* Ba3Zn2P4 in #12: N12 formation energy -0.77 eV/atom
* Rb4I7Cl in #38: HSE06 formation energy -1.20 eV/atom
* ScBi3S6 in #148: MACE-MPA-0 (machine-learned potential) formation energy -0.71 eV/atom
* Ti3NiPt3Bi4 in Cm: SevenNet-0+D3(BJ) (machine-learned potential) formation energy -0.43 eV/atom
* Fe2ZnAl in #119: PBEsol formation energy -0.10 eV/atom
* MgZn2V2O8 in #12: LDA formation energy -2.54 eV/atom
* In3GaAl4Sb8 in Pm: rSCAN (remark: doubtful: it includes the strain energy of another functional's geometry) formation energy -0.25 eV/atom
* Zr3N2 in #167: WC (remark: doubtful: it includes the strain energy of another functional's geometry) formation energy -1.59 eV/atom
* cobalt metastannate in #148: PBEsol formation energy -1.22 eV/atom
* InAlSeS in #62: HSE06 (remark: doubtful: it includes the strain energy of another functional's geometry) formation energy -0.78 eV/atom
* Hf3Ni2SiGe3 in Cm: HSE06 formation energy -0.68 eV/atom
* RhMoO5 in #51: r²SCAN formation energy -1.39 eV/atom
* RuCo2PtAl4 in #166: PBEsol formation energy -0.73 eV/atom
* SrMg4AgZn2 in #166: PBEsol formation energy -0.08 eV/atom
* Ba2SeTe in #59: PBEsol formation energy -1.92 eV/atom
* Mo2STe3 in Pm: revTPSS (remark: doubtful: it includes the strain energy of another functional's geometry) formation energy -0.42 eV/atom
* Te2As2S in #166, atomically thin sheet, 1L nanosheet: rVV10 formation energy -0.01 eV/atom
* Fe3Co3NiPt in C2/m: N12 formation energy -0.02 eV/atom
* Y2RhNiAl in #44: PBEsol formation energy -0.71 eV/atom
* Pb7Se6Te in #12: r2SCAN+SOC (remark: doubtful: it includes the strain energy of another functional's geometry) formation energy -0.54 eV/atom
* Ba2Zr3O8 in #12: r2SCAN+rVV10 (remark: doubtful: it includes the strain energy of another functional's geometry) formation energy -3.64 eV/atom
* NbMo2SSe5 in Cm: PET-OMAD-S (machine-learned potential) (remark: doubtful: it includes the strain energy of another functional's geometry) formation energy -0.83 eV/atom
* In2TeS in Ima2: PBEsol formation energy -0.32 eV/atom
* Ba2Mg6In in #12: PBEsol formation energy -0.12 eV/atom